## ZrMoHfTaC2N2 (C2/m)
DFT-HSE06 results
remark: doubtful: it includes the strain energy of another functional's geometry
mixing enthalpy with respect to C2/m Zr₂HfTaC₂N₂ and C2/m Mo₂HfTaC₂N₂: -53.77 meV per atom